Computed values

crystal & space group & system & method & remark & result \\
\hline
cleavage of iodine from surface-bound AlHI, with AlH and I both staying adsorbed, on Al$_{3}$Ta(110) terminated by aluminum & - & - & harmonic transition-state theory on RPBE//rev-vdW-DF2 & - & log10 of the forward rate constant in s⁻¹ at 200 °C 7.5; log10 of the forward rate constant in s⁻¹ at 300 °C 8.4; log10 of the forward rate constant in s⁻¹ at 400 °C 9.0; log10 of the reverse rate coefficient in s⁻¹ per surface site at 300 °C, for unit coverages of the reacting species 11.0 \\
antiparallel bilayer of WSe2 in AbA CbC stacking & - & sites lettered from the bottom, anions in capitals & rev-vdW-DF2 with spin-orbit coupling & not checked against measurements & VB edge position at K relative to E$_{vac}$ on the upper side -5.086 eV; contribution of layer 1 from the bottom to the valence band maximum 50 %; contribution of layer 2 from the bottom to the valence band maximum 50 %; conduction band minimum at 0.56 of the way along Γ–K relative to the top vacuum level -3.903 eV; layer 1 contribution to the CBM (layers counted from the bottom) 50 %; layer 2 contribution to the CBM (layers counted from the bottom) 50 % \\
Pt adatom on free-standing 1L 1H-MoS$_{2}$ with one V_Mo point defect & - & at its deepest site & r²SCAN+rVV10 & - & atom–sheet distance, measured from the sheet's mid-plane 0.23 Å; Bader effective charge of Pt, positive for electron loss 0.25 e; Pt magnetic moment (Hirshfeld) 0.00 Bohr magnetons; total spin moment of the cell 0 Bohr magnetons; r$_{min}$(Pt–S) 2.32 Å; r$_{min}$(Pt–Mo) 2.78 Å \\
HfCl4 adsorbed on a free monolayer of h-BN & - & coverage 0.74 per nm², intact & RPBE-D3//r²SCAN+rVV10 & not checked against measurements & adsorption energy, negative when adsorption is favourable -0.39 eV \\
Cl_O in amorphous In-Ga-Zn-O (In:Ga:Zn = 5:1:3) & - & at an O site originally bonded to Zn at 1.99 Å, In at 2.08 Å, Zn at 2.12 Å, In at 2.19 Å, Fermi level at the conduction band minimum, against ½Cl2 and ½O2 & HISS & a learned potential made the glass; not checked against measurements; one site in one model; may include the glass's own relaxation & energy required to form the defect in charge state +1 1.64 eV \\
a free-standing (11-20) film of 10 cation layers cut from wurtzite (P63mc) GaN & - & with 1 HF taken up on each face per 29 Å² cell & r²SCAN+rVV10 & not checked against measurements & relative polar displacement (film center/bulk, along P$_{bulk}$) 100 %; in-plane polar displacement of cations relative to anions at the film centre (magnitude) 0.640 Å; out-of-plane polar displacement of cations relative to anions at the film centre (magnitude) 0.000 Å \\
AuAl & P21/m & jump of one host Al atom into a neighboring Al vacancy, 2.94 Å jump with fractional vector -0.11, -0.5, 0.36, from the 2e Al site whose nearest neighbor is Au at 2.59 Å to an equivalent one, cell with β = 92° & LAK + a wind-force scattering model & the same calculation in r2SCAN missed its lab check & electron-wind coefficient K = Z*$_{wind}$ ρ for current along the jump (negative for a push along the electron flow) -87 μΩ·cm \\
reaction MoBr4* + SiCl3* → MoBr3* + SiBrCl3* on Mo/Si-terminated tetragonal MoSi2(110) & - & - & harmonic transition-state theory on r²SCAN+rVV10//rev-vdW-DF2 & the same calculation in rev-vdW-DF2 missed its lab check on barriers; close to its periodic image, so may depend on the cell's size; a much lower path may exist & log10 k$_{fwd}$ (s⁻¹ per site, unit coverages) at 200 °C -2.4; log10 k$_{fwd}$ (s⁻¹ per site, unit coverages) at 300 °C 0.2; log10 k$_{fwd}$ (s⁻¹ per site, unit coverages) at 400 °C 2.1; log10 of the reverse rate coefficient in s⁻¹ per surface site at 300 °C, for unit coverages of the reacting species 8.6 \\
Cr diffusion in fcc Au (bulk) & - & - & DFT (PBEsol) & the same calculation in r2SCAN missed its lab check & Arrhenius activation energy for diffusion, including any point-defect formation term 1.60 eV \\
gas-phase EI fragmentation pathway Ni(CO)$_{3}$ + e⁻ → [Ni(CO)$_{2}$]⁺ + CO + 2e⁻ & - & - & CCSD(T)//ωB97X-D3(BJ) & not checked against measurements; a large triples correction & thermochemical threshold E$_{th}$(0 K) 9.31 eV \\
amorphous In-Ga-Zn oxide (In:Ga:Zn = 3:1:1) & - & O atom (neighbours Ga at 1.90 Å (which has 5 O), Zn at 1.91 Å (4 O), Zn at 2.12 Å (5 O), In at 2.16 Å (6 O)), defect-free, quenched sample 1, 1 eV broadening, energy scale calibrated to ZnO's measured peak & r²SCAN with a full core hole & not checked against measurements; a learned potential made the glass & peak absorption cross section at the oxygen K edge (1st peak out of 2) 1.34 Mb; σ$_{abs}$ at O K-edge peak 2 of 2 0.62 Mb \\
unfunctionalized TiN(100) & - & ordered monolayer of the thiol C11H24S (R-SH → RS* + ½ H2, R = undecyl), 3.74 molecules per nm², 1 per cell & rev-vdW-DF2 & this kind of calculation missed its lab check; such tilts were far too large & tilt angle of the tails relative to the surface normal 53 degrees \\
Si & Fd-3m & ordered alloy with Ge on 1 of 2 Si sites, neutral SiGe cell of symmetry F-43m, in shear on (111) along [11-2], other stresses relaxed & DFT (r2SCAN) & - & smallest silicon–germanium separation at maximum stress between atoms that were neighbours at zero strain 2.38 Å; maximum Si–Ge bond length at peak stress (bonds as defined in the unstrained crystal) 2.46 Å \\
bare Co(0001) & - & surface Co atom (bonded to 9 Co, and to C of the adsorbate; level with the adsorbate-free surface's top heavy atom; one of 5 alike) beside reacted Pt(MeCp)Me3 (split into C7H10Pt (on Co) and 2 × CH3 (on Co)), coverage 1.19 per nm² & RPBE ΔSCF on r²SCAN+rVV10 geometries & its lab check passed, but had no case like this; other products may be lower; about the mean of a spin-split line & XPS chemical shift of Co 2p3/2 from the substrate component -0.13 eV \\
TaCl5 adsorbed on hydroxylated bixbyite Y2O3(111), with 3.1 bridging OH per nm² & - & coverage 0.52 per nm², intact & RPBE-D3//r²SCAN+rVV10 & not checked against measurements; at best metastable, as a reacted form is lower in r2SCAN+rVV10; a bond of the surface opens & adsorption energy, negative when adsorption is favourable -3.51 eV \\
wurtzite Al0.75Sc0.25N with Be on 4.17% of the cation sites and O on 4.17% of the anion sites & - & stress-free, one quasi-random Al34Sc12Be2N46O2 cell & DFT (PBEsol) & - & basal-plane static dielectric constant at fixed strain 9.50; ε$_{∥}$(0) for E ∥ c at fixed strain 12.94 \\